Computed values

## reaction Ni(CH2CHCH2)(Cp)* → Ni(CH2CHCH2)* + (Cp)* on Ni-terminated δ-Ni2Si(100) (axes b < a < c) precovered with 22.9 Ni per nm², 1.05 nm² cell
harmonic transition-state theory on RPBE//rev-vdW-DF2 results
remark: an adsorbate's ring lies on the surface, and has nearly left its metal; an adsorbed state may be short-lived; the program warned about an electronic state; may be too fast, as any rise to the separated fragments isn't counted
log10 of the forward rate constant in s⁻¹ (200 °C): 10.0
log10 of the forward rate constant in s⁻¹ (300 °C): 10.4
log10 of the forward rate constant in s⁻¹ (400 °C): 10.7

## a single Ga adatom on Hf(0001)
PBEsol results
distance to the nearest Hf atom (at its lowest site): 2.73 Å
height above the clean surface's outermost atom (at its lowest site): 1.95 Å
magnitude of its Hirshfeld spin moment (at its lowest site): 0.00 μB
energy in the hcp hollow less that in the fcc hollow: -0.218 eV

## corundum (Al2O3), nearest-neighbor Ga_Al–Zr_Al pair, charge -1, atom: Ga with 3 O at 1.92 Å, part of the defect
HSE06 ΔSCF on r2SCAN geometries results
remark: such values missed their lab check, which had only other elements
core-level Ga 2p binding-energy shift (relative to Ga on Al's site at charge 0): -2.16 eV

## amorphous In-Ga-Zn oxide (In:Ga:Zn = 2:1:2), O atom (neighbours Ga at 1.86 Å (which has 5 O), Zn at 2.01 Å (4 O), In at 2.08 Å (5 O)), defect-free, quenched sample 5
r2SCAN ΔSCF results
remark: not checked against measurements; a learned potential made the glass
core-level O 1s binding-energy shift (relative to its element's mean in the defect-free film): -0.17 eV

## hydroxylated wurtzite ZnO(0001) with a bridging OH density of 5.6 × 10¹⁴ cm⁻², O atom (bonded to O and 2 Zn of the surface) of adsorbed atomic O, coverage 0.92 per nm²
r2SCAN ΔSCF on r2SCAN+rVV10 geometries results
remark: the slab has an unscreened polarization field; the slab's own field lowers the top's lines by roughly 0.2 eV against the substrate's; a bond of the surface opens
initial-state part of the O 1s shift (relative to the substrate's own line): 0.86 eV

## a-In-Zn-O (cation ratio In:Zn = 1:5), O atom (bonded to 2 In and 2 Zn; 3.11 Å from the defect) at an O vacancy with one H 2.6 Å away (charge +1; as H on metal; the missing O was bonded to 1 In and 3 Zn; the metals nearest to the vacant site are Zn at 2.4 Å, Zn at 2.6 Å, Zn at 2.7 Å, In at 2.9 Å and Zn at 3.1 Å)
r2SCAN results
remark: such values missed their lab check; a learned potential made the glass; includes a lasting rearrangement of the glass
quadrupole coupling C_Q of ¹⁷O: 2.31 MHz
field-gradient asymmetry η: 0.47

## half-monolayer (2×1) phase of O in triply coordinated sites on Mo(110), C atom (in C2H6N; bonded to 3 H and N; one of 2 alike) of reacted Hf(NMe2)4 (split into C6H18HfN3 (on Mo and O) and C2H6N (on Mo)), coverage 0.89 per nm²
RPBE ΔSCF on r2SCAN+rVV10 geometries results
remark: not checked against measurements; other products may be lower
core-level C 1s binding-energy shift (relative to C bonded to 3 H and N in gaseous Hf(NMe2)4, a mean over 8 such atoms, after adding the adsorbate-free surface's work function): -0.72 eV

## bare Pt(111), ordered monolayer of the carboxylic acid C11H5F17O2 (R-COOH → RCOO* + ½ H2, R = 1H,1H,2H,2H-perfluorodecyl), 3 molecules per nm², 1 per cell
rev-vdW-DF2 results
remark: this kind of calculation missed its lab check; such changes were mostly too negative
change in work function on coating: -0.06 eV